C1 Mn1 Nb3 Zn2 [Fd-3m]
functional: DFT (PBEsol)
net magnetic moment μ: 0.31 μB/atom

Al8 Mn4 Nb1 [I4/mmm]
functional: r2SCAN meta-GGA
net magnetic moment μ: 0.75 μB/atom